| crystal | symmetry | case | theory | remark | integrated spin density summed over all In sites [electrons] | integrated spin density summed over all P sites [electrons] |
|---|---|---|---|---|---|---|
| zinc-blende InP | F-43m | P–P complex (P_In–P_In), spin-1/2 center with charge -1 and roughly C1 symmetry | PBEsol on HSE06 geometries | this charge is never the stable one | 0.26 | 0.74 |